{"formula": "ferroelectric orthorhombic HfO2", "case": "complex of Si at the Hf position and Si at the Hf position (Si(Hf)–Si(Hf)), charge -1, spin 1/2, about C1 symmetry, nucleus: O with 3 Hf at 2.07 to 2.12 Å, 2.85 Å from the atom with the most spin", "xc": "hybrid DFT (HSE06)", "remark": "this charge is never the stable one; the electron may be partly the host's own", "p-projected spin magnetization within the atom's PAW sphere [electrons]": 0.032}
{"formula": "sapphire (Al2O3)", "case": "Sc at the Al position (Sc(Al)), charge +1, spin 1/2, about C1 symmetry, nucleus: O with 3 Al at 1.85 to 1.95 Å and 1 Sc at 2.04 Å, 2.49 Å from the atom with the most spin", "xc": "hybrid DFT (HSE06)", "p-projected spin magnetization within the atom's PAW sphere [electrons]": 0.046}